| Compound | Space group | System | Functional | Remark | Static dielectric constant | experimental value |
|---|---|---|---|---|---|---|
| tetragonal silicon(IV) sulfide | I-42d | - | PBE+D3(BJ) | - | 8 | - |
| wurtzite gallium(III) nitride | P63mc | pressure: 6 GPa | GGA-PBE | - | 10 | GaN (hexagonal, P63mc) at ambient pressure: static permittivity = 9 (298 K) |
| fluorite-type barium dichloride | - | - | GGA-PBEsol | - | 8 | BaCl2 (Pnma): static permittivity = 9.81 (298 K) |
| In2AlP2As | Imm2 | - | GGA-PBEsol | doubtful | 14 | - |
| zinc-blende barium sulphide | - | - | DFT-LDA | - | 7 | BaS (Fm-3m): static permittivity = 11.3 |
| NaBiTi2O6 | P4mm | - | GGA-PBE | - | 26 | Bi0.5Na0.5TiO3 (alloy, perovskite, rhombohedral, R3c): static permittivity = 705 (ceramic, 298 K, at 100 kHz, 95% dense, LCR meter) |
| LiCNS | P63mc | - | GGA-PBEsol | - | 4 | - |
| zirconium oxide | P42/nmc | -3.6% biaxial strain parallel to (110) | GGA-PBE | - | 42 | unstrained ZrO2 (tetragonal, P42/nmc): static permittivity = 26 (ceramic, 298 K, at 100 kHz) |